DFT results

r2SCAN+rVV10 predicts that orthorhombic Nb6Si2CN3 [Amm2] (remark: doubtful: it includes the strain energy of another functional's geometry) has a ΔE_mix vs. Amm2 Nb2CN and Amm2 Nb2SiN of 153.2 meV/atom.